Simulation summary

When Lu₂NbO₇Y (Cmcm, no. 63) (at the lattice parameters of LaLu₂NbO₇) is calculated with HSE06, the theoretical band-gap energy is 4.24 eV.
When Br₄CsLi₂Rb (Imm2, no. 44) (+2.4% shear deformation between [100] and [010]) is calculated with vdW-DF-C09, the E_strain is 0.240 meV atom⁻¹ and the stress in shear is 0.103 GPa.
We ran r2SCAN+D3(BJ) on ReS₂Te₂W (Cm, no. 8) (pressure: 4 GPa) and found that its cell parameter a is 26.24 angstrom, its lattice constant b is 3.227 angstrom, its unit-cell parameter c is 5.819 angstrom, its calculated density is 9.495 g/cc, its mean nearest-neighbor separation is 2.481 angstrom and its minimum distance from Te to its nearest neighbors is 2.630 angstrom.
We ran BEEF-vdW on Ba₆Ni₅O₁₅ (R32, no. 155) and found that its net magnetic moment μ is 0.08 μB per atom.
We ran PBEsol on Cu₅Ni₄Ru₃ (P3m1, no. 156) and found that its cell volume per atom is 11.8 Å³/atom.
We ran PET-OMat-S (machine-learned potential) on CdMgPb₂Se₆Sn₂ (C2, no. 5) (biaxial ε∥ = -1%, (010) plane) and found that its E_strain is 1.378 meV atom⁻¹ and its average in-plane stress (σxx + σyy)/2 (tensile > 0) is -0.832 GPa.
When Au₃Pt₂Y₃ (P6̄2m, no. 189) is calculated with r2SCAN, the cell volume per atom is 21.4 Å³/atom.
When AuCuSn (I4/mmm, no. 139) (biaxial ε∥ = +3%, (001) plane) is calculated with r2SCAN, the cell volume per atom is 18.6 Å³/atom.
We ran PBEsol on CoFO (P4₁2₁2, no. 92) (90° spin spiral) and found that its mean nearest-neighbor separation is 1.836 angstrom.
We ran HSE06 on CaCuO₂ (P2₁/m, no. 11) (pressure: 4 GPa) and found that its DOS near EF (about ±0.2 eV) is 0.159 states/eV per atom.
We ran rev-vdW-DF2 on alpha-nitrogen (N) (+0.75% shear deformation between [001] and [110]) and found that its E_strain is 0.022 meV atom⁻¹ and its stress in shear is 0.017 GPa.
When Fe₃Ru₄Si (I4/mmm, no. 139) is calculated with HISS, the theoretical band-gap energy is 0.00 eV.